Computed values

[the study of doping limits (r2SCAN, against HSE06's band edges)] CuGePS (Pca21): p-type doping limit above the VBM = -0.52 eV, n-type doping limit below the conduction band minimum = 0.152 eV
[the study of doping limits (r2SCAN, against HSE06's band edges)] NaCl-type CdS: p-type doping limit above the VBM = 0.16 eV, n-type doping limit below the conduction band minimum = -0.838 eV
[the study of doping limits (r2SCAN, against HSE06's band edges)] In2TeSe2 (#9): p-type doping limit above the VBM = -0.11 eV, n-type doping limit below the conduction band minimum = -0.47 eV
[the study of doping limits (r2SCAN, against HSE06's band edges)] K2O2 (#64): p-type doping limit above the VBM = -0.18 eV
[the study of doping limits (r2SCAN+rVV10, against HSE06's band edges)] ZnAlAsSe (#31): p-type doping limit above the VBM = 0.34 eV, n-type doping limit below the conduction band minimum = 0.66 eV, lower of the n-type and p-type doping limits = 0.34 eV
[the study of doping limits (r2SCAN, against HSE06's band edges)] AlAsO4 (#152): p-type doping limit above the VBM = 1.41 eV
[the study of doping limits (r2SCAN, against HSE06's band edges)] scheelite-type SrZnF4: p-type doping limit above the VBM = 0.38 eV
[the study of doping limits (r2SCAN, against HSE06's band edges)] ScB3O6 (#72): p-type doping limit above the VBM = 1.23 eV, n-type doping limit below the conduction band minimum = 0.96 eV
[the study of doping limits (r2SCAN, against HSE06's band edges)] MgB2C2 (#64): p-type doping limit above the VBM = 0.47 eV, n-type doping limit below the conduction band minimum = -0.33 eV, larger of the n-type and p-type doping limits = 0.47 eV
[the study of doping limits (r2SCAN+rVV10, against HSE06's band edges)] sulvanite-type Cu3TaTe4: p-type doping limit above the VBM = -0.29 eV, n-type doping limit below the conduction band minimum = 0.24 eV
[the study of doping limits (r2SCAN, against HSE06's band edges)] La3YO6 (#148): p-type doping limit above the VBM = 0.79 eV
[the study of doping limits (r2SCAN, against HSE06's band edges)] Ga4GeSb2Te (#82): p-type doping limit above the VBM = -0.02 eV, n-type doping limit below the conduction band minimum = 0.50 eV
[the study of doping limits (r2SCAN, against HSE06's band edges)] Sr2ZnP2 (#72): p-type doping limit above the VBM = -0.09 eV, n-type doping limit below the conduction band minimum = 0.28 eV
[the study of doping limits (r2SCAN+rVV10, against HSE06's band edges)] KAs4O6(N3) (#191): p-type doping limit above the VBM = 2.55 eV
[the study of doping limits (r2SCAN+rVV10, against HSE06's band edges)] Cu2GeSeS2 (Cc): p-type doping limit above the VBM = -0.47 eV, n-type doping limit below the conduction band minimum = 0.23 eV, lower of the n-type and p-type doping limits = -0.47 eV
[the study of doping limits (r2SCAN, against HSE06's band edges)] pyrochlore Y2Ti2O7: p-type doping limit above the VBM = 1.56 eV, n-type doping limit below the conduction band minimum = 0.43 eV, lower of the n-type and p-type doping limits = 0.43 eV